compound	symmetry	case	theory	remark	result
reaction Hf(MeCp)2(CH3)* → Hf(MeCp)2* + CH3* on Hf/N-terminated HfN(100)	-	-	RPBE//rev-vdW-DF2	-	activation energy from the adsorbed reactant 0.54 eV
cubic OsSi	#221	unsupported nanowire of diameter 1.52 nm with its axis along [100], made, 42-atom Os21Si21 repeat unit	RPBE on rescaled r2SCAN geometries	this method missed its lab check on elements' work functions	workfunction ϕ 4.62 eV
H-doped In2O3 (Ia-3, 4.8×10²⁰ cm⁻³, 1.04% of O sites substituted)	-	periodically repeated neutral dopants, lattice constants fixed at the undoped r2SCAN values, no SOC	LAK on r2SCAN geometries	the same calculation in HSE06 missed its lab check	band-filling shift of the absorption edge for as many electrons in the rigid bands of the dopant-free host 0.821 eV; rigid-band conductivity effective mass of the pure host at the same free-electron density 0.335 m_e; bare plasma frequency ω_p of the pristine host under rigid-band n-type doping to the same carrier density 1.40 eV
interstitial O near the SiO2/4H-SiC interfaces on both polar faces	-	0.4 Å into the amorphous SiO2 from interface 2, the C face, (000-1), of 4H-SiC against SiO2, bonded to 1 C + 1 Si at charge +1, bonded to 3 Si at charge -2	HISS	one site in one model; shallow levels aren't counted	stable charge state q for all Fermi levels in the 4H-SiC gap 0.00 e
NiCl2* → NiCl* + Cl* on I-precovered, Si-terminated NiSi2(111) (6.1 I/nm²)	-	surface cell area 1.15 nm²	RPBE//rev-vdW-DF2	this method puts whole depositions too far uphill; a bond is so stretched that an adsorbate may be little more than its pieces; an adsorbed state may be short-lived	reaction energy with each species adsorbed separately -0.31 eV
gaseous BMe(OEt)	-	name: ethoxo(methyl)boron	binary-encounter-Bethe (BEB) theory on G0W0 levels//ωB97X-D3(BJ)	not checked against measurements	electron impact energy at maximum σ_ion 76 eV
Pt(cod)* ⟶ Pt(cyclo[CH2CH2CHCHCH2CHCHCH])* + H* over platinum(111)	-	cod: 1,5-cyclooctadiene	rev-vdW-DF2	this method missed its lab check	activation energy from the adsorbed reactant 1.15 eV
single hydrogen atom on the (211) face of tungsten	-	-	r2SCAN+rVV10	this method missed its lab check on barriers; the slab's magnetism may be an artefact	lowest hopping diffusion barrier 0.743 eV; hopping diffusion barrier along the second easiest direction 0.859 eV
HfSi2	Cmcm	free-standing 0.73 nm thick (001) film, 4 atomic layers, 300 K, current along [1-10]	DFT (r2SCAN)	not checked against measurements	ballistic conductance per unit width 4.77 G₀/nm; ballistic Landauer conductance per cross-sectional area G/A 0.508 ×10¹⁵ S/m²; ballistic conductance per unit area normalised by its bulk value 2.09; σ/σ_bulk (same constant τ) 2.72
the reaction HCOOH* → COOH* + H* on Ir(111) precovered with 1.2 (EtCp) per nm²	-	1.61 nm² cell	RPBE//rev-vdW-DF2	the clean surface's cell may differ in width	ΔE_TS relative to the clean surface (gas-phase reference for both) 0.07 eV
cubic BAs	#216	interstitial Co (Co_i), q = +1, spin state 2S = 2	DFT-PBEsol	from a small supercell, whose images affect the defect strongly	isotropic on-site force constant of Co 8.0 eV/Å²
a-InGaZnO (In:Ga:Zn = 1:1:4)	-	Zn atom (bonded to 4 O; 3.61 Å from the defect) at interstitial H (charge +1; as a hydroxyl; nearest metals Zn at 2.4 Å, Zn at 2.4 Å, Zn at 2.4 Å, Zn at 2.6 Å and In at 2.7 Å)	HSE06 on r2SCAN geometries	such values missed their lab check; a learned potential made the glass; includes a lasting rearrangement of the glass	⁶⁷Zn quadrupolar coupling constant C_Q 22.1 MHz